Computed values

According to DD-r2SCANH, tetragonal SrHfO3 in I4/mcm has a computed widest gap near the Fermi level of 6.547 eV and a computed gap between filled and empty levels of 6.547 eV. In experiments on SrHfO3 (cubic perovskite, Pm-3m), the band gap is 6.1 eV.
At the DFT (PBEsol) level, ordered Mg$_{3}$In$_{0.75}$Ga$_{0.25}$ in P4/mmm, tetragonal (remark: doubtful) shows a density of states within about 0.4 eV of the Fermi level of 0.384 states/eV per atom.
According to r2SCAN+SOC, gamma-H$_{4}$NI has a mean electron effective mass of 0.31 electron masses.
According to AM05+U, a gadolinium atom occupying a cadmium lattice site in chalcopyrite SnCdAs$_{2}$ (site fraction 1/8) (remark: doubtful) has a net spin moment of the cell of 7.142 μB and a largest spin moment on one atom of 6.938 μB.
According to r2SCAN meta-GGA, a neutral tin interstitial in ordered Sn$_{0.1875}$Ge$_{0.1875}$Si$_{0.625}$ in Cm, monoclinic (32-site supercell) has a largest shift of a host atom of 2.516 Å.
At the PET-OMat-S (machine-learned potential) level, a (110)-oriented surface of RhIrFeSc in F$\bar{4}$3m, cubic (8.7 Å thick layer) shows a surface energy of 1.6 J/m².
At the MACE-MPA-0 (machine-learned potential) level, a (11$\bar{2}$0)-oriented surface of LuKO$_{2}$ in R$\bar{3}$m, rhombohedral (5.0 Å thick layer) shows a surface energy of 1.2 J/m².
According to SCAN+rVV10, a (001)-oriented surface of PdSrSi in P2$_{1}$3, cubic (6.5 Å thick layer) has a density of states within about 0.2 eV of the Fermi level of 0.468 states/eV per atom.
According to HSE06 hybrid DFT, a slab cut parallel to the (001) plane of MnYGe (~14 Å thick, indexed on the ordered crystal's axes, outermost Y replaced by Ga) has a net magnetic moment of 1.3 μB per atom.
At the OFR2 level, a silver atom occupying a niobium lattice site in Au$_{2}$Nb in P6/mmm, hexagonal (site fraction 1/9) shows a density of states within about 0.4 eV of the Fermi level of 0.419 states/eV per atom.
At the r2SCAN+D3(BJ) level, a sheet of PdNb2S6 in C2/m (2 layers) shows a mean distance to the nearest neighbour of 2.398 Å, a height between the outermost atoms of 9.470 Å and a mean spacing of the layers of 5.848 Å.
At the PBEsol+SOC level, In$_{4}$Cs$_{8}$SeCl$_{19}$ in I4/mmm, tetragonal shows a largest spin moment on one atom of 0.465 μB and a largest orbital moment on one atom, in size of 0.420 μB.
At the r2SCAN+SOC level, a (100)-oriented surface of AuPtLaSi$_{2}$ in P4/nmm, tetragonal (10.8 Å thick layer) (remark: doubtful: it includes the strain energy of another functional's geometry) shows a surface energy of 1.4 J/m².
According to DFT-LDA, tetragonal Nb$_{4}$N$_{3}$ has a density of states within about 0.4 eV of the Fermi level of 0.406 states/eV per atom.
According to r2SCAN+rVV10, an aluminum atom occupying a gallium lattice site in GaIn$_{2}$As$_{2}$Sb in P$\bar{3}$m1, trigonal (site fraction 1/4) (remark: doubtful: it includes the strain energy of another functional's geometry) has a substitution energy of -0.4 eV.
At the DFT-LDA level, a (101)-oriented surface of ZnCaBa in P4/nmm, tetragonal (11.1 Å thick layer) (remark: doubtful: it includes the strain energy of another functional's geometry) shows a surface energy of 0.9 J/m².
According to r2SCAN+D3(BJ)-ATM, Ge substituting for As (site 4 of 4) in BiAs2S4 in P1 (1 in 8) has a substitution energy of 0.5 eV.
According to r2SCAN meta-GGA, the (010) surface of MgPb2SnSe4 in C2/m (10.4 Å film) has an electron affinity of 4.1 eV.
According to HISS, a (10$\bar{1}$1)-oriented surface of hexagonal Y$_{2}$O$_{3}$ in P$\bar{3}$m1, trigonal (16.6 Å thick layer) has an ionization potential of 2.9 eV.
According to r2SCAN meta-GGA, a (11$\bar{2}$0)-oriented surface of wurtzite AlP in P6$_{3}$mc, hexagonal (3.9 Å thick layer) has a computed smallest direct gap of 2.813 eV. When bulk AlP (cubic, F-43m) is measured, the smallest direct gap is 3.6 eV (4.2 K, at Γ point).
According to r2SCAN+SOC, a (001)-oriented surface of In$_{5}$Ir$_{2}$ in C2/c, monoclinic (3.8 Å thick layer) has a density of states within about 0.2 eV of the Fermi level of 0.562 states/eV per atom.
According to vdW-DF2, a (11$\bar{2}$0)-oriented surface of Al$_{6}$NiRh$_{3}$ in P3m1, trigonal (8.2 Å thick layer) (remark: doubtful) has a density of states within about 0.2 eV of the Fermi level of 0.539 states/eV per atom.
According to r2SCAN+D3(BJ), a silver atom occupying a magnesium lattice site in wurtzite MgSe (site fraction 1/24) (remark: doubtful: it includes the strain energy of another functional's geometry) has a substitution energy of 3.9 eV.
According to r2SCAN+SOC, P substituting for Se in Sc5Se4 in I4/m (1 in 12) has a density of states within about 0.4 eV of the Fermi level of 0.795 states/eV per atom.
At the r2SCAN meta-GGA level, an arsenic atom occupying a silicon lattice site in ilmenite-type ZnSiO$_{3}$ in R$\bar{3}$, rhombohedral (site fraction 1/8) shows a substitution energy of 6.6 eV.
According to DFT (PBEsol), a neutral Ru interstitial in Ru3Te8 in R-3 (33-atom cell, Ru-rich) has a formation energy of -1.6 eV.
According to DFT (PBEsol), a neutral Ta vacancy in FeTa2O6 in C2/m (36-atom cell) has a net spin moment of the cell of 19 μB and a largest spin moment on one atom of 3.762 μB.
At the DFT (PBEsol) level, a silicon atom occupying an aluminum lattice site in Al$_{3}$VZr$_{2}$ in R$\bar{3}$m, rhombohedral (site fraction 1/12) shows a substitution energy of -0.6 eV.
At the MS0 level, a (001)-oriented surface of RuMgO$_{4}$ in P2$_{1}$/c, monoclinic (5.0 Å thick layer) (remark: doubtful: it includes the strain energy of another functional's geometry) shows a surface energy of 0.9 J/m².
According to r2SCAN meta-GGA, a neutral magnesium antisite on the palladium site (site 3 of 4) in Pd$_{8}$MgCa$_{3}$ in Cm, monoclinic (36-site supercell) has a mean outward shift of the defect site's first shell of neighbours of -0.067 Å and a largest shift of a host atom of 0.117 Å.
According to r2SCAN meta-GGA, PtFeZr2As2 in I-42d has a computed band gap of 1.0 eV.
According to HISS+SOC, a (100)-oriented surface of Nb$_{2}$TaC$_{3}$ in P4/nmm, tetragonal (9.4 Å thick layer) has a computed band gap of 0.0 eV.